Crystal, Space group, Case, Functional, Film's refractive index n at 207 nm, Film's extinction coefficient k at 207 nm
SrHgSn, P63/mmc, "gap: HSE06, wavelength: 207, period: 100, width: 30, height: 150", "r2SCAN+rVV10, with independent particles", 1.22, 1.92